DFT results

monoclinic Ba2Pt5Hg (P2/m, No. 10) / DFT-r2SCAN / enthalpy of formation -0.65 eV per atom
rhombohedral Ti5Ta7C8 (R3m, No. 160) / DFT-r2SCAN / enthalpy of formation -0.86 eV per atom
rhombohedral Y2Mo3O12 (R-3c, No. 167) / DFT-r2SCAN / enthalpy of formation -2.72 eV per atom
trigonal Ga4Al2Sb5As (P3m1, No. 156) / r²SCAN+rVV10 / enthalpy of formation -0.25 eV per atom
Ba3MoN3 (P63/m) / DFT-r2SCAN / enthalpy of formation -0.91 eV per atom
trigonal RbCu2SbSe4 (P3121, No. 152) / DFT-r2SCAN / enthalpy of formation -0.45 eV per atom
triclinic NaTl2AgMo9Se11 (P-1, No. 2) / DFT-HSE06 / enthalpy of formation -0.63 eV per atom
Ti5ZnB8 (P-6m2) / DFT-r2SCAN / enthalpy of formation -0.96 eV per atom
MnIr8 (I4/mmm) / DFT-r2SCAN / enthalpy of formation -0.10 eV per atom
orthorhombic SrGe2O5 (Pbam, No. 55) / DFT-HSE06 / enthalpy of formation -2.08 eV per atom
rhombohedral Sc2SnTe (R-3m, No. 166) / r²SCAN+rVV10 / enthalpy of formation -1.03 eV per atom
orthorhombic Cu6TiSi2S9 (Imm2, No. 44) / r²SCANh / enthalpy of formation -0.71 eV per atom
rhombohedral Sc3Ti5C8 (R-3m, No. 166) / DFT-r2SCAN / enthalpy of formation -0.71 eV per atom
monoclinic MgCdZn2P4 (P21, No. 4) / DFT-r2SCAN / enthalpy of formation -0.29 eV per atom
hexagonal TiW3N6 (P63/mcm, No. 193) / DFT-r2SCAN / enthalpy of formation -0.73 eV per atom
orthorhombic Nb2BN (Cmcm, No. 63) / DFT-r2SCAN / enthalpy of formation -1.06 eV per atom